First-principles data

According to revPBE, Si substituting for N (site 2 of 4) in GaN6Sc4Y (#10) (1/12 substitution) (remark: doubtful: it includes the strain energy of another functional's geometry) has an energy of substitution of 4.18 eV.
According to WC, AlAs3In2 (#44) (remark: doubtful: it includes the strain energy of another functional's geometry) has a formation energy of -0.30 eV atom⁻¹.
At the r²SCAN+rVV10 level, a (0 0 1)-oriented surface of karrooite (MgO5Ti2) (film thickness 5.1 Å) shows an electron affinity (EA) of 3.16 eV.
At the LDA level, the (110) surface of Sr (Im-3m) (16.5 Å film) (remark: doubtful) shows an electronic DOS in a window of about ±0.2 eV centered on the Fermi energy of 1.064 states/eV per atom.
At the revPBE+D3(BJ) level, a (1 0 0)-oriented surface of theta-Al2O3 (#12) (film thickness 5.7 Å) shows an electron affinity (EA) of 2.60 eV. Experimentally, Al2O3 (phase not stated) has an electron affinity of 1 eV.
According to GGA-PBE, I substituting for Te (6-fold site) in a sheet of InAlSTe2 (12.5% I) has an electronic DOS in a window of about ±0.4 eV centered on the Fermi energy of 0.262 states/eV per atom.
At the GGA-PBE level, LiCuH2 (I-42d) shows an atomic volume of 8.6 Å^3/atom.
According to MACE-MPA-0 (machine-learned potential), P2SbY3 (#71) has an atomic volume of 25.1 Å^3/atom.
At the HSE level, a (11-20)-oriented surface of ordered Sc0.25Al0.75N (#156) (film thickness 8.0 Å) shows a theoretical VBM–CBM gap of 3.57 eV.
At the GGA-PBE level, a (11-20)-oriented surface of CdHgSSe (#160) (film thickness 4.3 Å) shows an IP of 5.67 eV.
At the GGA-PBE level, Cd2Mg3O6Zn (#12) shows a mean bond length at the Mg site for 6-fold coordination of 2.164 Å and a mean bond length at the Cd site for 6-fold coordination of 2.333 Å.
According to SCAN, TaSbNbVO10 (Pm) has a theoretical VBM–CBM gap of 1.54 eV.